When TiZrN [No. 65] is calculated with PBE, the cell parameter a is 7.029 Å, the b lattice parameter is 7.677 Å, the lattice constant c is 3.175 Å, the density is 5.935 g/cm^3, the mean nearest-neighbour (NN) spacing is 2.158 Å and the minimum nearest-neighbour distance is 2.113 Å.
We ran LDA on ZnCuO2 [No. 156] and found that its cell parameter a is 3.143 Å and its lattice constant c is 5.195 Å.
We ran rev-vdW-DF2 on PbGeS3 [No. 14] and found that its cell parameter a is 7.242 Å, its b lattice parameter is 10.37 Å, its lattice constant c is 6.898 Å, its density is 4.996 g/cm^3, its mean nearest-neighbour (NN) spacing is 2.343 Å and its angle between the a and c axes of the conventional cell is 105.1 °. Measurements on it find a density of 5.05 g/cm³ (monoclinic).
We ran PBE on a Se-for-Sb substitution in Ga4P2AsSb [No. 156] (1 in 4) and found that its cell parameter a is 4.050 Å, its lattice constant c is 13.30 Å, its mean dopant–neighbour distance over the 4 closest atoms is 2.606 Å and its relative change in mean atomic volume is -0.467 %.
We ran PBEsol on a Sb-for-Mg substitution in perovskite potassium magnesium fluoride (1 in 8) and found that its cell parameter a is 4.089 Å, its mean dopant–neighbour distance over the 6 closest atoms is 2.230 Å and its relative change in mean atomic volume is 8.108 %.
We ran r²SCAN+D3(BJ) on As substituting for S in MoSTe [R3m] (14.3% As) and found that its cell parameter a is 3.379 Å, its lattice constant c is 19.07 Å, its mean dopant–neighbour distance over the 3 closest atoms is 2.535 Å and its relative change in mean atomic volume is -0.632 %.
We ran PBEsol on an Er-for-In substitution in Al3InO6 [No. 146] (1 in 4) and found that its cell parameter a is 4.980 Å, its lattice constant c is 13.29 Å, its mean dopant–neighbour distance over the 6 closest atoms is 2.244 Å and its relative change in mean atomic volume is 0.370 %.
When a C-for-N substitution in TiHfN2 [No. 164] (5.56% C) is calculated with r2SCAN, the cell parameter a is 3.090 Å, the lattice constant c is 5.343 Å, the mean dopant–neighbour distance over the 6 closest atoms is 2.215 Å and the relative change in mean atomic volume is 0.534 %.